Simulation summary

| crystal | method | remark | valence offset (film less substrate) [eV] | conduction offset (film less substrate) [eV] |
|---|---|---|---|---|
| film of SrS(100) on monoclinic Ga2O3(100) | r²SCAN+rVV10 with HSE06 band edges | - | 2.27 | 1.51 |
| R-3 ZnPtF6(01-12) on P42/mnm MgF2(110) | r²SCAN+rVV10 with HSE06 band edges | - | 1.40 | -3.97 |
| film of ZnCl2(100) on GdVO4(100) | r²SCAN+rVV10 with HSE06 band edges | 4f levels left out | 0.279 | 1.39 |
| film of SiO2(001) [I-42d] on C-type Pr2O3(100) | r²SCAN+rVV10 with HSE06 band edges | 4f levels left out | -2.51 | 0.270 |
| Pm-3m TlCl(110) on P63/mmc MoTe2(0001), fit 2 | r²SCAN+rVV10 with HSE06 band edges | - | -0.671 | 0.386 |
| film of Bi2O2Se(103) on InGaAs2(112) [zincblende (110)] | r²SCAN+rVV10 with HSE06 band edges | - | -0.766 | -0.377 |
| P21/m ZrS3(001) on F-43m YNiSb(110) | r²SCAN+rVV10 with HSE06 band edges | - | -1.46 | 0.109 |
| C2/m Al2O3(100) on R-3m KDyS2(0001) | r²SCAN+rVV10 with HSE06 band edges | 4f levels left out | -5.20 | -1.72 |
| P21/c Ba2Bi2O5(10-1) on Fm-3m SnTe(111) | r²SCAN+rVV10 with HSE06 band edges | - | -2.47 | 0.00501 |
| film of BaMg2P2(0001) on BaSe3(100), lattice match 2 | r²SCAN+rVV10 with HSE06 band edges | - | 0.653 | 0.553 |
| film of HfS2(0001) on ZnPdF6(0001) | r²SCAN+rVV10 with HSE06 band edges | - | 3.05 | 0.996 |
| film of Cu2O(110) on Sc2S3(001) | r²SCAN+rVV10 with HSE06 band edges | - | 0.588 | 0.608 |
| film of BP(111)A on Al5C3N(0001), lattice match 2 | r²SCAN+rVV10 with HSE06 band edges | - | 0.927 | 0.576 |
| Cmc21 SrBi2Ta2O9(110) on I-42d CuInSe2(101) | r²SCAN+rVV10 with HSE06 band edges | - | -2.37 | 0.629 |
| film of SrS2(112) on InGaO3(0001) | r²SCAN+rVV10 with HSE06 band edges | - | 2.45 | 1.53 |
| film of GaPO4(10-12) on Ca4Bi2O(001) | r²SCAN+rVV10 with HSE06 band edges | - | -4.54 | 1.25 |